At the PBEsol level, Al2AgRu3Ti2 [P4/mmm] shows a DOS near E_F (about ±0.2 eV) of 0.258 states/eV per atom, a shear modulus (VRH average) of 94.81 GPa, an isotropic Young's modulus in the Voigt–Reuss–Hill (VRH) scheme of 243.9 GPa, a second-order elastic constant C11 of 346.1 GPa, a second-order elastic constant C12 of 122.7 GPa and a second-order elastic constant C13 of 132.2 GPa.